LAK on r2SCAN+rVV10 geometries run on heavily Ge-doped γ-InSe (R3m), [Ge] = 1.1×10²¹ cm⁻³ (6.25% of In sites), bulk layered crystal, periodic array of neutral dopants, site beside 3 Se and 1 In (in its layer's upper half, along z), at the undoped r2SCAN+rVV10 lattice, site symmetry 3m, no spin-orbit coupling (remark: not checked against measurements; another form is close in energy, and other methods may prefer it; its carriers are neither clearly free nor bound) finished: net magnetic moment per dopant = 0.58 μ_B, local magnetic moment of Ge = 0.10 μ_B, magnetization on the sites adjacent to Ge = 0.24 μ_B
r2SCAN on HSE06 geometries run on monoclinic hafnium oxide [P21/c], nearest-neighbor W(Hf)–Y(Hf) pair, charge -1, spin 1, about C1 symmetry, nucleus: Hf with 7 O at 2.05 to 2.25 Å, 3.41 Å from the atom with the most spin (remark: hardly checked against measurements for such a metal; the isotropic part lacks core polarization) finished: isotropic component of the ¹⁷⁷Hf hyperfine tensor = 7.81 MHz, ¹⁷⁷Hf dipolar HFC A_dip (A∥ = A_iso + 2A_dip) = -0.23 MHz
r2SCAN+rVV10 run on amorphous Hf2Si2O5N2, reaction Si-N + H2 → Si-H + H-N of one molecule with one Si-N bond, lowest found in a search over such bonds (remark: this method missed its lab check on reaction energies; a learned potential made the glass; the search is unsure in glasses with a metal) finished: E(product) − E(empty glass) − E(free molecule) = -1.25 eV
TASK run on N vacancy near the interface of pseudomorphic Al0.25Ga0.75N on GaN(0001), 1.6 Å into the Al0.25Ga0.75N from interface 2, the N face, (000-1), of GaN against Al0.25Ga0.75N (remark: one site in one model; shallow levels aren't counted) finished: stable charge state at the VBM of GaN = 1 e, stable charge state at the CBM of GaN = -1 e
PBE0-D3(BJ)/SMD//B3LYP-D4 run on acid-mediated (H3O⁺) hydrolytic rupture of the Ge–O bond in the oxidized-SiGe model compound Ge(OH)3-OSiH3 in water, 1 further explicit water, etchant at 1 mol/L, associative path (remark: this method missed its lab check; with so few waters the separated reactants lie too high, so the etchant seems too reactive) finished: Gibbs free energy of the reactant complex relative to the separated reactants at 25 °C = 18.2 kJ/mol, ΔG for forming the first intermediate, an adduct, from the separate reactants at 25 °C = 62.6 kJ/mol, free energy of intermediate 2 (an adduct) with respect to the isolated reactants at 25 °C = 47.3 kJ/mol, relative Gibbs energy of TS3 (Ge-O scission and H transfer, 25 °C, separated reactants = 0) = 52.4 kJ/mol, Gibbs free energy change from the separated reactants to the product complex at 25 °C = 34.7 kJ/mol
r2SCAN on r2SCAN+rVV10 geometries run on α-cristobalite SiO2(101) with 4.9 single silanols per nm², surface O atom (bonded to H and Si, and to Ni of the adsorbate; 0.1 Å below the adsorbate-free surface's top heavy atom) beside the adsorbed product of the step O-H* + Ni(acac)2 → O-Ni(acac)* + Hacac, coverage 0.61 per nm² (remark: the product may have lower forms) finished: net Bader charge of the oxygen atom in the ground state = -1.47 e, Bader charge on core-ionised O, counting the hole's positive charge = -1.02 e
PBEsol ΔSCF on r2SCAN+rVV10 geometries run on clean AlN(10-10), Cl atom (bonded to Cl, and to Al of the surface) of intact adsorbed Cl2, coverage 1.08 per nm² (remark: not checked against measurements; at best metastable, as a reacted form is lower; less sure, as electrons probably drifted into a level that the hole pulls down) finished: Cl 2p3/2 BE shift (reference: Cl attached to Cl in Cl2 vapor) = -2.98 eV
r2SCAN+rVV10 run on polar Pca2₁ orthorhombic Hf0.5Zr0.5O2, (011) film at 0% biaxial strain, one quasi-random Hf16Zr16O64 cell, uniform polarization reversal with oxygen crossing the cation planes, through Pbcm finished: volume per cation at the transition state = 32.69 Å^3, calculated VBM–CBM gap (at the transition state) = 4.70 eV
ωB97X-D3(BJ) run on reactant complex of the gas-phase addition Mo((CH3)3CN)2Cl2 + BH3 → MoH(BH2NC(CH3)3)((CH3)3CN)Cl2, singlet finished: ΔS with respect to the free reactants at 298 K and 1 bar = -141.7 J/(mol K), internuclear distance R(Mo–B) of the additional bond between the two reactant fragments = 2.61 angstrom, MBO(Mo–B) for the additional bond between reactants 1 and 2 = 0.17, internuclear distance R(Cl–B) of the additional bond between the two reactant fragments = 1.91 angstrom, MBO(Cl–B) for the additional bond between reactants 1 and 2 = 0.78, overall charge on the first reactant's atoms by Hirshfeld (stockholder) partitioning = 0.22 e
HSE06 on r2SCAN+rVV10 geometries run on o-HfO2 (Pca2₁, polar) with 3.12% of O sites vacant and uncompensated, clamped to the polar phase's (111) plane at 0% biaxial strain, in its own lowest orientation, Hf32O62 cell (remark: not checked against measurements) finished: calculated VBM–CBM gap (counting any defect levels) = 2.17 eV
HSE06 on r2SCAN geometries run on amorphous In-Ga-Zn-O (In:Ga:Zn = 10:1:1), O atom (bonded to 3 In; 3.26 Å from the defect) at an O vacancy (charge 0; the missing O was bonded to 2 In and 1 Ga; nearest metals In at 1.7 Å, Ga at 1.8 Å, In at 2.6 Å, Zn at 3.7 Å and Ga at 3.8 Å) (remark: such values missed their lab check; a learned potential made the glass) finished: ¹⁷O NMR quadrupolar coupling parameter C_Q = 5.96 MHz
HSE06 run on Mg on Hf's site near the interface of monoclinic HfO2(001) on amorphous SiO2, 1.2 Å into the monoclinic HfO2 from interface 2, at a site bonded to 7 O (remark: one site in one model; a metastable level; involves a charge at which the stack's own anions bond to each other; this method missed its lab check) finished: E(+1/0) − E_V, with E_V of amorphous SiO2 = 1.73 eV, separation between the amorphous SiO2 conduction-band edge and the +1/0 trap level, E_C − E_t = 5.74 eV